Simulation summary

compound, symmetry, system, functional, remark, substitution energy E_sub [eV]
Hf3Se5S, -, "As substituting for S in a sheet, 1 in 4", MACE-MPA-0 (machine-learned potential), -, 2.23
SnGe₂SeTe₂, "Cm, No. 8", "gallium at the germanium position (Ga_Ge) (site 1 of 2), 1 in every 8 substituted", PET-MAD-S 1.6 (machine-learned potential), -, -0.27
ordered In₀.₇₅Ga₀.₂₅P₀.₅As₀.₅, "P4̄m2, No. 115", "silicon at the gallium position (Si_Ga), 1 in every 4 substituted", MACE-MPA-0 (machine-learned potential), -, 1.11
GeSb₂Te₄, "R3m, No. 160", "aluminum at the germanium position (Al_Ge), 1 in every 4 substituted", DFT-LDA, -, -0.38
MoN2, P63/mmc, "V substituting for Mo, 1 in 8", DFT (PBEsol), -, -0.41
Mg₄CdZnO₆, "P3̄m1, No. 164", "aluminum at the zinc position (Al_Zn), 1 in every 4 substituted", PET-OMat-S (machine-learned potential), -, -2.22
NiZnAl₄, "I422, No. 97", "cadmium at the zinc position (Cd_Zn), 1 in every 4 substituted", r²SCAN+SOC, doubtful: it includes the strain energy of another functional's geometry, 1.46
TaMoS₄, "Pmmn, No. 59", "arsenic at the sulfur position (As_S) (next to 1 Mo and 2 Ta), 1 in every 16 substituted", PBE+D3(BJ), -, 2.36
In₅AlN₆, "P3m1, No. 156", "tin at the indium position (Sn_In) (site 1 of 5), 1 in every 15 substituted", DFT (PBE), doubtful, 0.13
MnNiF4, Cmmm, "Ga substituting for Ni, 1 in 4", DFT (PBEsol), -, -1.36
TiV₃Al₂C₂, "P3m1, No. 156", "germanium at the aluminum position (Ge_Al) (next to 6 Al and 6 V), 1 in every 8 substituted", DFT-LDA, doubtful: it includes the strain energy of another functional's geometry, -0.07
ordered Ge₀.₉Si₀.₁, "Cm, No. 8", "antimony at the germanium position (Sb_Ge) (site 3 of 9), 1 in every 27 substituted", revPBE, doubtful: it includes the strain energy of another functional's geometry, 0.78
Ge₂Sn, "P3m1, No. 156", "phosphorus at the tin position (P_Sn) (site 2 of 2), 1 in every 8 substituted", PET-OMat-S (machine-learned potential), -, 0.27
IrPdGe, P4/nmm, "Ni substituting for Pd, 1 in 8", DFT (PBEsol), -, 0.69
B1 AlN, -, "gallium at the aluminum position (Ga_Al), 1 in every 27 substituted", MACE-MPA-0 (machine-learned potential), -, 2.97
rock-salt TaC, Fm-3m, "O substituting for C, 1 in 16", r2SCAN meta-GGA, doubtful, -2.42